According to ωB97X-D3(BJ), the gas-phase insertion TS for SiBr₄ + SiF₂ → SiBr₃SiBrF₂ (singlet path) has a r(Si–Br) for the bond being broken of 2.31 angstrom, a Mayer bond order for the Si-Br bond being cleaved of 0.92, a forming Si–Si bond length of 2.55 angstrom, a Mayer bond order for the newly forming silicon–silicon bond of 0.65, a forming Si–Br bond length of 2.64 angstrom and a BO_Mayer(Si–Br) of the forming bond of 0.46.

At the ωB97X-D3(BJ) level, the transition state of the gas-phase protolysis SiHBr3 + H2 → SiH2Br2 + HBr (singlet path) shows a r(Si–Br) for the bond being broken of 2.61 angstrom, a Mayer bond order for the Si-Br bond being cleaved of 0.65, a H–H distance of the bond being broken of 0.92 angstrom, a Mayer bond order of the breaking H-H bond of 0.44, a forming Si–H bond length of 1.67 angstrom and a BO_Mayer(Si–H) of the forming bond of 0.44.

At the ωB97X-D3(BJ) level, the WBr₅ + SiH(CH₃)₃ → WHBr₄ + SiBr(CH₃)₃ ligand-exchange transition state in the gas phase (doublet path) shows a forming Si–Br bond length of 2.60 angstrom and a BO_Mayer(Si–Br) of the forming bond of 0.53.

According to B3LYP-D4/C-PCM, the transition state in the aqueous cleavage of the Si-Br bond of Si(SiH3)3-Br (a cluster model of silicon after a halogen's etch) by acid hydrolysis with H3O⁺ (no further explicit waters, etchant at 1 mol/L, direct path with no adduct; at this point: Si-O forms, Si-Br breaks and H transfer) has a Si–Br(leaving group) distance of 3.334 angstrom, a modulus of the imaginary frequency ω_i of 208 cm-1, a forming Si–O bond distance of 2.576 angstrom and an entering group–reaction centre–leaving group angle of 57 degrees.